Calculated properties

Cs3NaTe [Pnma]
functional: DFT-PBE
magnetic moment: 0.00 μB per atom

Be3Nb2S6 (beryllium niobium sulfide) [Pm, monoclinic]
functional: a learned potential, on a structure that the potential relaxed and DFT didn't
volume after relaxation with a machine-learning interatomic potential instead of DFT: 15.92 Å³ per atom
MLIP formation energy (MLIP-relaxed structure, no DFT relaxation): -1.182 eV per atom
ΔE_MLIP vs. competing phases (MLIP-relaxed, not DFT-relaxed): 125 meV per atom

DyWB3 (dysprosium tungsten boride) [P21/m, monoclinic]
functional: DFT-PBE
bulk modulus K: 212 GPa

Na2PdH3 [Immm], no spin
functional: hybrid DFT (HSE06)
volumetric mass density: 3.45 g/cc

CaBi2S4 [R-3m]
functional: DFT (r2SCAN)
volumetric mass density: 5.31 g/cc
decomposition energy ΔE_d (compound minus competing phases): 31 meV per atom

NbV6Ge4As2 [P6/mmm, hexagonal]
functional: DFT (r2SCAN)
volume per atom: 14.8 Å³ per atom

Hg3Te2At2 [I212121, orthorhombic]
functional: hybrid DFT (HSE06)
calculated energy band gap: 1.84 eV

Cr3SCl7 [P3m1, trigonal]
functional: r2SCAN+rVV10
volume per atom: 21.3 Å³ per atom